{"compound": "L10 PdNi", "method": "DFT (r2SCAN)", "E_f [eV atom⁻¹]": 0.0}
{"compound": "AlRuVO5", "space_group": "P2/c", "method": "r²SCAN+U", "volume per atom [Å^3/atom]": 10}
{"compound": "orthorhombic Ni3V5Hf2", "space_group": "#51", "method": "DFT (r2SCAN)", "net magnetic moment μ [μB/atom]": 0.0}
{"compound": "Cu3AsP", "space_group": "P4/nmm", "method": "r²SCAN+rVV10", "volume per atom [Å^3/atom]": 15}
{"compound": "tetragonal AuFeV", "space_group": "#129", "method": "DFT (PBEsol)", "bulk modulus B [GPa]": 198}
{"compound": "tetragonal Fe2SiO4", "space_group": "#122", "method": "DFT (r2SCAN)", "calculated density [g/cm³]": 4.13, "energy relative to competing phases [meV per atom]": 124, "cohesive energy [eV atom⁻¹]": 5.61, "experiment": "Fe2SiO4 (Pnma): density = 4.3 g/cm³ (293 K)"}
{"compound": "hexagonal MoN", "space_group": "#194", "method": "DFT (r2SCAN)", "calculated density [g/cm³]": 9.14, "cohesive energy [eV atom⁻¹]": 5.50, "total DOS at the Fermi energy [per eV per atom]": 0.448, "experiment": "MoN (hexagonal): density = 9.18 g/cm³ (theoretical (full) density)"}
{"compound": "hexagonal Zr2CaS3", "space_group": "#194", "method": "DFT (r2SCAN)", "E_f [eV atom⁻¹]": -2.0}
{"compound": "TiMnFeAl", "space_group": "F-43m", "method": "DFT (r2SCAN)", "shear modulus G [GPa]": 68, "Young's modulus E [GPa]": 170}
{"compound": "tetragonal PtRhMn2(100) surface", "space_group": "#139", "method": "DFT (r2SCAN)", "work function [eV]": 4.5}
{"compound": "monoclinic AlVO4B", "space_group": "#14", "method": "r²SCAN+U", "shear modulus G [GPa]": 100, "Young's modulus E [GPa]": 254}
{"compound": "orthorhombic AlO4N", "space_group": "#29", "method": "r²SCAN+rVV10", "E_f [eV atom⁻¹]": -1.5}
{"compound": "rhombohedral Th3Sm3La2O12", "space_group": "#160", "method": "r²SCAN0", "calculated density [g/cm³]": 8.20, "energy relative to competing phases [meV per atom]": 49}
{"compound": "colusite CrCu13Ge3S16", "method": "r²SCAN+DMFT at 600 K with a fixed double counting, paramagnetic", "charge gap of the paramagnetic DMFT solution [eV]": 0.0, "correlation-induced mass enhancement calculated with DMFT": 1.04, "DMFT Sommerfeld coefficient Cel/T per formula unit [mJ/(mol K²)]": 35.4, "largest unscreened (instantaneous) local moment along one axis within DMFT [μB]": 2.01, "largest long-lived local moment of the paramagnet along a single axis from dynamical mean-field theory [μB]": 0.23}
{"compound": "orthorhombic AlScNiS4", "space_group": "#36", "method": "r²SCAN+rVV10", "site magnetic moment (max.) [μB]": 1.44, "saturation magnetization [T]": 0.00, "energy gain of the FM state over the most stable alternative spin configuration [meV per magnetic atom]": -17}
{"compound": "orthorhombic GaInSrO4", "space_group": "#31", "method": "DFT (r2SCAN)", "net magnetic moment μ [μB/atom]": 0.0}
{"compound": "cubic MoN9", "space_group": "#221", "method": "DFT (PBEsol)", "site magnetic moment (max.) [μB]": 0.45, "saturation magnetization [T]": 0.00, "spin polarization ratio at the Fermi energy (absolute value) [%]": 0.00, "energy gain of the FM state over the most stable alternative spin configuration [meV per magnetic atom]": -30}
{"compound": "orthorhombic ordered Sr0.25Ca0.75MnO3", "space_group": "#26", "method": "DFT (r2SCAN)", "net magnetic moment μ [μB/atom]": 0.0}
{"compound": "monoclinic WSb2F", "space_group": "#12", "method": "r²SCAN+rVV10", "E_f [eV atom⁻¹]": -0.8}
{"compound": "Mo5N4", "space_group": "Cm", "method": "DFT (r2SCAN)", "E_f [eV atom⁻¹]": -0.5}
{"compound": "orthorhombic Fe5N", "space_group": "#20", "method": "DFT (r2SCAN)", "calculated density [g/cm³]": 7.38, "energy relative to competing phases [meV per atom]": 71, "cohesive energy [eV atom⁻¹]": 4.69, "total DOS at the Fermi energy [per eV per atom]": 0.50}
{"compound": "pilsenite (Bi4Te3)", "space_group": "R-3m", "method": "r²SCAN+rVV10", "calculated density [g/cm³]": 8.35, "energy relative to competing phases [meV per atom]": -8, "cohesive energy [eV atom⁻¹]": 2.73, "total DOS at the Fermi energy [per eV per atom]": 0.02, "experiment": "density = 8.45 g/cm³ (pilsenite)"}
{"compound": "tetragonal Ti3Co2N3", "space_group": "#139", "method": "DFT (r2SCAN)", "calculated density [g/cm³]": 6.28, "cohesive energy [eV atom⁻¹]": 6.13, "total DOS at the Fermi energy [per eV per atom]": 0.35}
{"compound": "tetragonal GaZnMn2", "space_group": "#139", "method": "DFT (r2SCAN)", "volume per atom [Å^3/atom]": 14}